C5Si2Ti2W (R3m) by vdW-DF-cx (remark: doubtful: it includes the strain energy of another functional's geometry) => formation energy 0.0 eV per atom